First-principles data

- NH2/NH-terminated a-Si3N4 (4.3 NH2 nm⁻², 4.3 NH nm⁻²), surface N atom (bonded to H and Si, and to Ta of the adsorbate; 1.1 Å below the adsorbate-free surface's top heavy atom) beside intact adsorbed TaCl5, at a coverage of 0.86/nm²: PBEsol ΔSCF on r2SCAN+rVV10 geometries (remark: its lab check passed, but had no case like this; one small patch, and a learned potential made the glass; the surface is metastable, as it has a lower form; a bond of the surface opens) binding energy Eb of the nitrogen 1s level with respect to the vacuum level of the surface without adsorbates (calibrated to one measured line) 401.28 eV, EB(N 1s) − EB(substrate N 1s) 0.11 eV